| Compound | Symmetry | Functional | Conduction-band density-of-states effective mass [mₑ] | Conduction-band effective DOS at 300 K [cm^-3] | Energy offset of the next same-spin conduction band [eV] | Spin splitting between the conduction band edges [eV] | Effective mass (holes) [mₑ] | Density-of-states mass m_d* for holes [mₑ] |
|---|---|---|---|---|---|---|---|---|
| K₂CoP₄O₁₂ | Cc, No. 9 | r²SCAN+U | 14 | 1.3e+21 | 0.00 | 1.11 | 17 | 6.2 |